formula  case  functional  total intrinsic atomic orbital charge on the outer waters [e]
[Ru(C2H3N3)(OH)(H2O)4]²⁺ complex in water  octahedral, doublet, ligand bound by 1 ring N, protonated at ring N; ligand, in any protonation state: 1,2,4-triazole  ωB97M-V/SMD//B3LYP-D4 with 12 explicit outer waters  0.52